First-principles data

formation of [SiO2(C6H5O)(OH)]²⁻ from [SiO2(OH)2]²⁻ and C6H6O in aqueous solution with release of H2O, ligand, in any protonation state: phenolate
functional: ωB97M-V/SMD//B3LYP-D4 with 12 explicit outer waters plus a DLPNO-CCSD(T) correction found without them
remark: not checked against measurements, and ωB97M-V/SMD's mean absolute error on binding constants is 1.8 log units
log10 equilibrium constant (25 °C): -1.7

amorphous SiC:H dielectric whose H atomic fraction is 42% (represented by Si40C44H60), reaction Si-Si + HCl → Si-Cl + H-Si of one molecule with one Si-Si bond, one scissile bond of 2.28 Å chosen for a low-energy transition state, 2 C and 2 Si around the attacked Si, 3 C and 1 Si around the leaving Si at 103°, 112° and 117° to the scissile bond
functional: PBE0-D3(BJ) on r2SCAN+rVV10 geometries
remark: not checked against measurements; the glass is a bond-switching model
energy of the pre-reaction complex relative to the gas-phase molecule and the bare glass: 0.06 eV

non-crystalline SiO2 with 4.1 surface OH groups per square nanometer, reaction O-H* + Si(NCO)4 → O-Si(NCO)3* + HNCO, cell footprint 1.45 nm², gas pressure set to 10 Pa
functional: transition-state theory on rev-vdW-DF2//r2SCAN+rVV10
remark: this method missed its lab check on sticking probabilities; one patch of a glass that a learned potential made; the adsorbed and transition states count from slightly different forms of the surface; the slab has a lower form
log10(r_net / s⁻¹) per site at 150 °C, competing reactions neglected: -6.7
log10(r_net / s⁻¹) per site at 250 °C, competing reactions neglected: -6.2
log10(r_net / s⁻¹) per site at 350 °C, competing reactions neglected: -5.8
log10(r_net / s⁻¹) per site at 450 °C, competing reactions neglected: -5.5

adsorbed PF3 on tetragonal MoSi2(112) (Si termination, Si precoverage 15.7 nm⁻²), lateral cell area: 1.65 nm²
functional: r2SCAN+rVV10//rev-vdW-DF2
remark: the same calculation in rev-vdW-DF2 missed its lab check on clean surfaces; the search may have missed a lower arrangement of the layer; the layer is metastable; the clean surface's cell may differ in width
ΔΔE_ads vs. clean surface (positive = weaker binding): -0.16 eV

Si(001)-(2×1), bare except at the reaction site, reaction SiHCl* → SiCl* + H* (decomposition of an adsorbed fragment; the group's H moves to a surface Si atom that is two bonds from its site) bridging the two atoms of one dimer (Si and Si), lateral cell area of 2.36 nm²
functional: RPBE//r2SCAN+rVV10
remark: not checked against measurements; the path was followed in a higher electronic state
reaction energy ΔE: 0.05 eV

4H-CSi (No. 186), Pd substitutional on Si, polytype 4H, Si h-site, defect charge -1, spin 2S = 3
functional: DFT-PBEsol
remark: its small supercell probably lowers the symmetry; from a small supercell, whose images affect the defect strongly
d_Pd–C (3 nearest C): 2.06 angstrom
Pd–C stretching force constant for the 3 nearest C neighbors: 8.1 eV/Å²
d(Pd–C) for the 4th nearest C atom: 2.08 angstrom
Pd–C stretching force constant for the 4th nearest C atom: 7.7 eV/Å²

diamond-cubic Ge, P diffusing interstitially, path: the lowest for long-range travel, charge +1
functional: hybrid DFT (HSE06)
remark: a rival form or path lies close; the same calculation in r2SCAN missed its lab check
lowest principal value of the elastic dipole difference, saddle point minus orientation-averaged ground state (positive = expansive): -9.5 eV
middle eigenvalue of ΔP = P_saddle − ⟨P_ground state⟩, with ⟨ ⟩ the average over orientations (positive for lattice expansion): 0.4 eV
largest principal value of the saddle-point elastic dipole tensor relative to the orientationally averaged ground-state dipole tensor (positive for lattice expansion): 5.6 eV

Ag4Sb2Sr (No. 166)
functional: DFT (r2SCAN)
lattice parameter a (hexagonal setting): 4.752 angstrom
lattice parameter c (hexagonal setting): 25.328 angstrom

gaseous SnF(dmamp), name: (1-dimethylamino-2-methyl-2-propoxo)fluorotin
functional: ωB97M-V//ωB97X-D3(BJ)
energy change on structural relaxation of the cation after vertical ionization: -0.47 eV

3C-SiC (F-43m) with Ge on 3.12% of the C sites (1.5×10²¹ cm⁻³), periodic array of neutral dopants, at the undoped r2SCAN lattice, no spin-orbit coupling
functional: LAK on r2SCAN geometries
remark: not checked against measurements
doping-induced energy shift of the bottom level of the split CB edge manifold: -0.252 eV
spectral weight (split conduction band edge, lowest level): 32 %
energy of the second-lowest split conduction-band-edge level in the doped crystal relative to the undoped edge: 0.064 eV
unfolded spectral weight of the second-lowest component of the split conduction band minimum: 66 %

low-density a-InGaZnO4 model with ρ = 4.75 g·cm⁻³, In atom (bonded to 5 O; 3.93 Å from the defect) at interstitial H (charge -1; as H on metal; nearest metals Ga at 1.6 Å, In at 2.9 Å, Zn at 2.9 Å, In at 3.1 Å and Zn at 3.1 Å)
functional: LAK on r2SCAN geometries
remark: such values missed their lab check, which had only other elements; a learned potential made the glass; the structure isn't a minimum in HSE06; usually not the lowest form at this charge; includes a lasting rearrangement of the glass
¹¹⁵In quadrupolar coupling constant C_Q: -163 MHz

ligand dissociation Rh(CH3C(O)CHC(CH2)O)(CO)2* → Rh(CO)2* + CH3C(O)CHC(CH2)O* on the (111) facet of Rh
functional: optB88-vdW//rev-vdW-DF2
remark: this method puts whole depositions too far uphill
surface reaction energy ΔE, each adsorbate in its own cell: 0.47 eV

bare a-Al2O3 surface, surface Al atom (bonded to 4 O; 2.4 Å below the adsorbate-free surface's top heavy atom) beside reacted TiCl4 (split into Cl3Ti (on Al and O) and Cl (on Al)), adsorbate coverage of 0.90 per nm²
functional: HSE06 ΔSCF on r2SCAN+rVV10 geometries
remark: its lab check passed, but had no case like this; one small patch, and a learned potential made the glass; its calibration, in a metal, may not carry over; other products may be lower
Al 2p3/2 core-level binding energy (CLBE, from the surface's pre-adsorption vacuum level, aligned to one measured peak): 80.39 eV

gaseous WS⁻, quartet, anion of: tungsten monosulfide
functional: ωB97X-D3(BJ)
remark: a ground state's spin is unsure
ZPE: 0.031 eV
ωe: 504 cm⁻¹

wurtzite AlN (No. 186), nitrogen–aluminum divacancy, charge +1, spin 1/2, about C1 symmetry, nucleus: N with 4 Al at 1.88 to 1.90 Å, 2.91 Å from the atom with the most spin, the higher in isotropic coupling's size of 2 such
functional: hybrid DFT (HSE06)
¹⁴N HFC principal value Aii (lowest in magnitude): 1.79 MHz
¹⁴N principal hyperfine coupling constant (middle by magnitude): 1.79 MHz
largest-magnitude principal component of the nitrogen-14 hyperfine interaction: 7.43 MHz
core-polarization correction to the ¹⁴N Fermi-contact hyperfine coupling: -1.70 MHz

N-MoF5* on amorphous Si3N4 (4.3 NH2 nm⁻², 4.3 NH nm⁻²) formed from MoF6 and N-H* by HF elimination, reaction MoF5* + H2 → MoHF4* + HF, cell footprint 1.16 nm², gas pressure set to 10 Pa
functional: transition-state theory on r2SCAN+rVV10
remark: not checked against measurements; its edge-sharing tetrahedra may be unusually reactive; one patch of a glass that a learned potential made; the precursor's own reaction is doubtful; the saddle may be that of another motion; the slab has a lower form
Arrhenius activation energy Ea with the adsorbed state as initial state, T = 250 °C: 0.98 eV
log10(ν / s⁻¹) of the reaction out of the adsorbed state at 250 °C: 9.2
log10 of the rate constant from the adsorbed state in s⁻¹ at 250 °C: -0.2
log10 of the reverse rate constant in s⁻¹ at 250 °C: 11.9
log10 γ (γ = reaction probability per collision) at 250 °C: -15.2

amorphous SiBCN with 8% H (modelled as Si28B24N54C8H10), one Kr atom, at one cell's bottleneck, in a ring of 3 Si, 4 B, 1 C and 6 N atoms, centred 1.44 Å from the nearest atom of the undisturbed glass, closest contact Kr to H 2.46 Å
functional: PBE0-D3(BJ) on r2SCAN+rVV10 geometries
remark: not checked against measurements; the glass is a bond-switching model; bonds of the glass change
Ea for permeation (highest transition state on the easiest route through the glass vs. the free gas): 3.10 eV
activation energy for diffusion, from the most stable site to the top of the easiest path through the glass: 3.53 eV

gaseous Ru(allyl)Br(CO)3, name: (allyl)bromotricarbonylruthenium
functional: ωB97X-D3(BJ)
Hirshfeld charge of the ruthenium atom: 0.32 e
allyl Hirshfeld charge: -0.03 e
Hirshfeld charge of the bromine atom: -0.32 e
lowest sum of C and O Hirshfeld charges within one carbonyl ligand: -0.01 e
Hirshfeld charge of the most positive CO ligand: 0.03 e

bilayer of α-In2Se3-type In2S3 (fourfold side up) on α-In2Se3-type In2S3 (fourfold side down) in AbBcA CaBbC stacking, stacking listed bottom to top, anions in uppercase
functional: rev-vdW-DF2
remark: not checked against measurements
valence band maximum with respect to the top-surface vacuum level: -5.668 eV
E_CBM w.r.t. the vacuum above the top surface: -4.752 eV

gas-phase dissociative ionization e⁻ + 4-ClC6H4NH2 → C6H6N (SMILES Nc1cc[c]cc1) + Cl⁺ + 2 e⁻, parent molecule: 4-chloroaniline
functional: ωB97M-V//ωB97X-D3(BJ)
Eth (thermochemical, 0 K): 17.24 eV

substitutional F impurity at a lattice site 3.8 Å beneath the (100) surface of Ir
functional: RPBE on rescaled rev-vdW-DF2 geometries
remark: the same calculation in rev-vdW-DF2 missed its lab check on pure metals; the real surface reconstructs, unlike this one
E_sub (F from HF(g) − ½H2(g), Ir to Ir(s)): 4.66 eV

nitrogen vacancy near the a-Al2O3/a-Si3N4 interface, site in the amorphous Si3N4 film, 0.2 Å off interface 2, bonds to 2 aluminum and 2 silicon
functional: DFT (r2SCAN)
remark: one site in one model; shallow levels aren't counted; the defect moves or rebonds away from this site; includes a wider rearrangement of the stack
q(EF = E_VBM), a-Si3N4: 3 e
equilibrium charge state at EF = EC in a-Si3N4: -1 e

wurtzite AlN with O on 12.5% of the anion sites and compensating vacancies on 4.17% of the cation sites, stress-free, Al46N42O6 cell
functional: r2SCAN+rVV10
remark: not checked against measurements
unit-cell parameter a: 3.103 angstrom
lattice constant c: 4.953 angstrom

gas-phase DI process e⁻ + Si2H5(NiPr2) → 2e⁻ + SiH2(NiPr2)⁺ + SiH3, parent molecule: (diisopropylamino)disilane
functional: B2GP-PLYP-D3(BJ)//ωB97X-D3(BJ)
remark: not checked against measurements
Eth (thermochemical, 0 K): 8.99 eV

two-atom system of uncharged Rb and I in free space, lowest-energy state found, separate α and β spatial orbitals
functional: scalar-relativistic LDA
remark: unlike r2SCAN's
net number of unpaired electrons at 0.5 Å: 4
net number of unpaired electrons at 1.4 Å: 0.00

gas-phase reaction HfF4(PMe3) → HfF4 + PMe3
functional: ωB97M-V//PBE0-D3(BJ)
remark: not checked against measurements
BDE at 298 K: 85.1 kJ mol⁻¹
ΔG_rxn at 298 K and 1 bar: 42 kJ mol⁻¹
ΔG_rxn at 500 K and 1 bar: 10 kJ mol⁻¹
ΔG_rxn at 700 K and 1 bar: -22 kJ mol⁻¹

bare monoclinic ZrO2(-111), surface Zr atom (bonded to H and 6 O; 0.8 Å below the adsorbate-free surface's top heavy atom) beside reacted SiH4 (split into SiH3 (on O) and H (on Zr)), coverage 0.75 per nm²
functional: r2SCAN+rVV10
remark: other products may be lower
bonded Zr–H distance: 1.89 angstrom
d_min(Zr–O): 2.09 angstrom
Zr-O bond length (max): 2.35 angstrom

the fcc Al(111) / Al-terminated θ-CuAl2(110) junction, listed from the bottom up, matched at 3:1 surface cells, strained by up to 1%, close-packed rows parallel
functional: DFT (r2SCAN)
remark: an idealized interface
interlayer spacing between the lower Al and the upper CuAl2: 1.24 angstrom
shortest Al-Al distance (between the lower Al and the upper CuAl2): 3.03 Å
interfacial Al-Cu bond length (shortest), lower Al and upper CuAl2: 2.50 angstrom

indium zinc oxide (amorphous, 1 In per 3 Zn), O atom (neighbours Zn at 1.97 Å (which has 4 O), Zn at 1.99 Å (4 O), Zn at 1.99 Å (4 O), In at 2.16 Å (5 O)), undefected host, quenched structure no. 1, broadening width 1 eV, energies corrected to reproduce the experimental peak in ZnO
functional: r2SCAN with half a core hole
remark: not checked against measurements; a learned potential made the glass
O K-edge absorption cross section at the 1st of 5 peaks: 0.81 Mb
oxygen K-edge photoabsorption cross section at peak 2 of 5: 1.33 Mb
O K-edge NEXAFS cross section at the 3rd of 5 maxima: 0.88 Mb
O K-edge absorption cross section at the 4th of 5 peaks: 0.65 Mb
O K-edge absorption cross section at the 5th of 5 peaks: 0.42 Mb

In2PdSr (No. 63), relaxed using the r2SCAN functional, a the shortest axis and b the longest
functional: PBEsol + Boltzmann transport with a constant mean free path
remark: not checked against measurements
three-axis average of the transverse orbital MR at a field-mean free path product of 100 T nm: 2.8 %
three-axis average of the transverse orbital MR at a field-mean free path product of 1000 T nm: 53 %
three-axis-averaged longitudinal orbital magnetoresistance at Bλ = 100 T·nm: 0.94 %
three-axis-averaged longitudinal orbital magnetoresistance at Bλ = 1000 T·nm: 17 %

breakdown of RuCl2(CO)2* into RuCl2(CO)* and CO* on an Ru(0001) surface carrying a preadsorbed I layer of 4.9 atoms per nm², lateral cell area: 1.02 nm²
functional: rev-vdW-DF2
remark: this method puts whole depositions too far uphill
surface reaction energy ΔE, each adsorbate in its own cell: -1.16 eV

Si2Zr (No. 63)
functional: TASK
remark: not checked against measurements
resistivity–mean free path product for transport along a, constant-λ approximation: 23.0 ×10⁻¹⁶ Ω m²
ρλ along the b axis at constant λ: 43.0 ×10⁻¹⁶ Ω m²
(ρ₀λ)_c, constant mean free path: 18.6 ×10⁻¹⁶ Ω m²
product of bulk resistivity and electron mean free path, averaged over current directions, with constant mean free path: 24.9 ×10⁻¹⁶ Ω m²